monoclinic TiZr5N (space group #8) | r2SCAN | nearest-neighbor distance averaged over Zr atoms: 2.253 Å | nearest-neighbor distance averaged over Ti atoms: 2.090 Å
monoclinic Ti5ZrN (space group #8) | r2SCAN | nearest-neighbor distance averaged over Zr atoms: 2.226 Å | nearest-neighbor distance averaged over Ti atoms: 2.084 Å